{"formula": "cubic Mo", "sg": "Im-3m, cubic", "case": "phosphorus dissolved at low concentration", "xc": "r2SCAN", "enthalpy of solution of P substituting for Mo [eV]": -0.05, "Mo-site substitutional solution enthalpy of P at solute saturation [eV]": 1.38, "ΔV per P-for-Mo substitution [Å^3]": -4.6}